First-principles data

According to r²SCAN+rVV10, Ru_3 on hydroxylated monoclinic HfO2(-111), terminal OH density 2.3 nm⁻², bridging OH density 2.3 nm⁻² (most favorable lying-down configuration) has a shortest Ru-Ru distance in the cluster of 2.36 Å, a shortest bond length to surface O of 2.16 Å, a cluster net charge from Bader analysis of 0.34 e, a net Hirshfeld spin moment of the cluster of 6.0 μB and an adhesion energy relative to the free cluster frozen in its supported geometry (positive = bound) of 3.95 eV.